[DFT-r2SCAN] dangling bond on a germanium atom with two Ge and one O nearest neighbors, in the vicinity of the Al2O3/Ge(001) interface, 0.3 Å into the Ge from interface 2, the lower (001) face of Ge against Al2O3, total charge 0, reaction: Ge-H + HF → Ge-F + H2 (remark: one path at one site in one model; the products have a lower arrangement; not checked against measurements): energy of the reaction end point, taking the isolated charge-neutral passivated site plus HF(g) as zero = 0.76 eV